First-principles data

Calculations on Rb$_2$AlGaO$_4$ (space group I$\bar{4}$m2, No. 119) with GGA-PBEsol yield an excess enthalpy over a mechanical mixture of Fd$\bar{3}$m RbAlO$_2$ and Fd$\bar{3}$m RbGaO$_2$ of -2.451 meV/atom.
Calculations on Rb$_4$Al$_3$GaO$_8$ (space group P$\bar{4}$m2, No. 115) with GGA-PBEsol (remark: doubtful: the cell and its end members may not have kept one structure) yield an excess enthalpy over a mechanical mixture of Fd$\bar{3}$m RbAlO$_2$ and Fd$\bar{3}$m RbGaO$_2$ of -0.681 meV/atom.